Sc3InAlN5(010) (Imm2), 9.0 Å thick layer; vdW-DF; ionization potential 3.93 eV
CrPSe4 (C2/m), sheet, 1 layer; rev-vdW-DF2; ionization potential 5.38 eV
In2Ga2AlP5 (R3m), (11-20) surface, 6.0 Å film; revPBE+D3(BJ); ionization potential 5.33 eV
chalcopyrite MgSiAs2 (I-42d), (110) surface, 6.3 Å film; PBEsol; ionization potential 5.10 eV
In2NAs (R3m), (11-20) surface, 5.8 Å film; PW91; ionization potential 4.80 eV
wurtzite cadmium telluride(11-20) (P63mc), 11.5 Å thick layer; LDA; ionization potential 5.56 eV; vs lab value: CdTe (F-43m): ionisation energy 5.9 eV (photoemission threshold)
Pb4S3Se(10-10) (R-3m), 3.7 Å thick layer; PBE; ionization potential 4.57 eV
In2CTe(11-20) (R3m), 7.9 Å thick layer; PBEsol; ionization potential 4.88 eV
InGa2PAs2 (I-4m2), (100) surface, 8.1 Å film; PBEsol; ionization potential 4.90 eV
antimony oxysulfide (C2/m), 2D sheet, thickness 1 layer; optB88-vdW; ionization potential 5.51 eV
InAl2P3(100) (Imm2), 7.9 Å thick layer; HSE06@PBE; ionization potential 6.08 eV
CaCdBr4 (C2/m), 2D sheet, thickness 1 layer; HSEsol; ionization potential 8.26 eV
ferroelectric LiTaO3 (R3c), (11-20) surface, 10.3 Å film; HSE06; ionization potential 7.90 eV
CuPt-ordered GaAlAs2(11-20), 6.0 Å thick layer; PBE; ionization potential 5.16 eV
wurtzite zinc(II) selenide(11-20) (P63mc), 8.1 Å thick layer; r²SCAN; ionization potential 6.13 eV; vs lab value: ZnSe (F-43m): ionisation energy 6.7 eV (approximate)
titania (anatase), (100) surface plane, 7.6 Å thick layer; optB88-vdW; ionization potential 7.50 eV; vs lab value: TiO2 (anatase, I41/amd): ionisation energy 7.3 eV (valence band maximum relative to vacuum)
Al2GaP2As (P3m1), (11-20) surface, 5.9 Å film; r²SCAN; ionization potential 5.70 eV
Pb5S3SeTe(11-20) (R3m), 8.6 Å thick layer; PBEsol; ionization potential 4.69 eV
Pb5S3Se2(010) (Immm), 6.1 Å thick layer; PBEsol; ionization potential 4.47 eV
HfSSe (C2/m), 2D sheet, thickness 1 layer; PBE+D3(BJ); ionization potential 5.71 eV
WAsBr, P_As defect in a sheet, +2% in-plane biaxial strain, 1 in 12 substituted; LDA (remark: doubtful); ionization potential 6.06 eV
Zn2STe(11-20) (P3m1), 6.1 Å thick layer; PBE; ionization potential 5.60 eV
hafnium titanate(001) (P21), 10.1 Å thick layer; PBEsol; ionization potential 4.50 eV
ScInN2(110) (P4/mmm), 9.2 Å thick layer; r2SCAN+SOC; ionization potential 3.95 eV